Within optPBE-vdW, VPd6Cu5 (space group #65) is found to have a N(E) within ~0.4 eV of EF of 0.652 states/eV per atom. Within HSE06, Ga_Ge in Mn2Co3Ge (space group #164) (1/6 substitution) is found to have a N(E) within ~0.4 eV of EF of 0.310 states/eV per atom, a near-EF spin polarization of -24.47 %, a total spin moment ms of the cell of 66.29 μB and a highest spin magnetic moment among all atomic sites of 3.587 μB. Within SOGGA11-X, Si_As (site 1 of 2) in Cd2Ge2PAs3 (space group #5) (1/12 substitution) is found to have a total spin moment ms of the cell of 0.999 μB and a highest spin magnetic moment among all atomic sites of 0.191 μB. Within r²SCAN, V_W (q = 0) (site 4 of 4) in TiW7 (space group #123) (simulation box of 32 atoms) is found to have a N(E) within ~0.4 eV of EF of 0.540 states/eV per atom.